Calculated properties

Formula	Space group	Case	Method	Remark	Result	experiment
MoNi4	I4/m	-	DFT-r2SCAN	-	a-axis lattice constant 5.675 Å; c 3.522 Å; density 9.681 g/cc; mean distance to the closest neighbouring atom 2.508 Å; minimum first-shell coordination distance d_min of Mo 2.519 Å; maximum first-shell Mo–neighbour separation r_max 2.539 Å	a = 5.683, c = 3.592 Å (β, tetragonal)
Co2Mo3Fe9	Amm2	at 10 GPa	DFT-r2SCAN	doubtful	a-axis lattice constant 4.079 Å; lattice parameter b 4.077 Å; c 20.02 Å; density 9.062 g/cc; mean distance to the closest neighbouring atom 2.474 Å; minimum first-shell coordination distance d_min of Mo 2.482 Å	-